Computed values

When 2H-WS2 (P63/mmc) with P on 1% of the S sites (3.7×10²⁰ cm⁻³) (bulk layered crystal, periodic array of neutral dopants, at the undoped r2SCAN+rVV10 lattice, no spin-orbit coupling) is calculated with r2SCAN on r2SCAN+rVV10 geometries (remark: not checked against measurements), the doped-to-undoped band velocity ratio at the Fermi surface, corrected for supercell band folding is 0.96, the unfolded spectral weight at the Fermi wave vector k_F is 84 %, the relative P weight in the band's Fermi-surface states is 3.9 % and the site-projected band weight at the Fermi surface (replaced atom, before doping) is 0.3 %.

When InGaZnO4 (R3m) with Lu on 6.25% of the Zn sites (7.7×10²⁰ cm⁻³) (crystal with Ga and Zn in separate layers, periodic array of neutral dopants, at the undoped r2SCAN lattice, no spin-orbit coupling) is calculated with r²SCAN (remark: not checked against measurements), the doped-to-undoped band velocity ratio at the Fermi surface, corrected for supercell band folding is 0.99, the unfolded spectral weight at the Fermi wave vector k_F is 99 %, the relative Lu weight in the band's Fermi-surface states is 0.5 % and the site-projected band weight at the Fermi surface (replaced atom, before doping) is 0.5 %.

We ran HSE06 on r2SCAN geometries on titanium-doped SnO₂ (P42/mnm) with [Ti_Sn] = 8.6×10²⁰ cm⁻³ (3.12% of that sublattice) (periodic array of neutral dopants, at the undoped r2SCAN lattice, no spin-orbit coupling) (remark: not checked against measurements) and found that its conduction electron group velocity as a fraction of the undoped band's at the filling level for one electron per dopant atom, corrected for folding by the dopant superlattice is 0.95, its spectral weight of the unfolded conduction band at the hypothetical E_F for n = N_dopant is 93 %, its proportion of conduction-band wavefunction weight on Ti sites at E_F assuming one electron per dopant is 1.9 % and its projected weight of the undoped conduction band on the atom to be replaced, at the level one electron per dopant would reach is 1.8 %.

We ran HSE06 on r2SCAN geometries on Sb-doped SiGe (F-43m, 6.25% of Si sites substituted, 1.5×10²¹ cm⁻³) (ordered alloy, periodic array of neutral dopants, at the undoped r2SCAN lattice, no spin-orbit coupling) (remark: not checked against measurements) and found that its doped-to-undoped band velocity ratio at the Fermi surface, corrected for supercell band folding is 1.01, its unfolded spectral weight at the Fermi wave vector k_F is 93 %, its relative Sb weight in the band's Fermi-surface states is 8.9 % and its site-projected band weight at the Fermi surface (replaced atom, before doping) is 3.0 %.